Compound  Space group  System  Method  Remark  Result
cubic TaIrSi  F-43m, no. 216  -4.5% strain along [111], no Poisson relaxation  DFT (PBEsol)  without LO-TO splitting  highest zone-center phonon 336 cm⁻¹
trigonal Tl$_2$ZrF$_6$  P-3m1, no. 164  pressurized to 7.5 GPa  TPSSh  -  calculated band gap 5.3 eV
cubic Pb$_2$MnTeO$_6$  Fm-3m, no. 225  -  HSE12  not the ground state  largest spin moment on one atom 4.423 μB
trigonal In$_3$P$_2$As  P-3m1, no. 164  +0.5% [0001] uniaxial strain  hybrid DFT (HSE06)  -  calculated band gap 0.0 eV
orthorhombic Sc$_2$GaN$_3$  Immm, no. 71  -  B3LYP  -  calculated smallest direct gap 3.244 eV
monoclinic In$_2$Al$_2$PAs$_3$  Cm, no. 8  -  r2SCAN+D3(BJ)+SOC  -  volume 24 Å³ per atom
hexagonal SiGe  P-6m2, no. 187  [0001], [11-20] shear strain component = +3.6%  Tersoff (force field)  -  energy relative to the unstrained cell 4.296 meV/atom; shear stress 1.789 GPa
tetragonal TiPd$_2$Zn$_3$  P4mm, no. 99  -  rVV10  -  magnetic moment 0.1 μB per atom
trigonal Mg$_6$Ir$_2$Rh  P-3m1, no. 164  -  HSEsol  -  density of states within about 0.2 eV of the Fermi level 0.274 states/eV per atom
monoclinic Si$_2$SSe$_3$  C2, no. 5  -  optB88-vdW  -  hole mass (harmonic mean over directions) 1.009 m_e
rhombohedral Ga$_5$PAs$_3$Sb  R3m, no. 160  +2.25% [11-20] uniaxial strain  GFN1-xTB (tight binding)  -  volume 25 Å³ per atom
ScZr2Al6  P6/mmm  -  DFT (r2SCAN)  -  formation energy -0.5 eV per atom